DFT results

## SnCl3 in R-3
HSE06+D3 results
remark: without LO-TO splitting
highest-frequency Γ mode without LO–TO splitting: 380 cm⁻¹

## Sr3AlPO3 in P63/mmc
r2SCAN+D4 results
remark: without LO-TO splitting
highest-frequency Γ mode without LO–TO splitting: 964 cm⁻¹

## chalcopyrite zinc tin nitride
r2SCAN results
remark: without LO-TO splitting
highest-frequency Γ mode without LO–TO splitting: 661 cm⁻¹

## Cd4HgSe5 in R3m
MACE-MPA-0+D3(BJ) (machine-learned potential) results
remark: without LO-TO splitting
highest-frequency Γ mode without LO–TO splitting: 191 cm⁻¹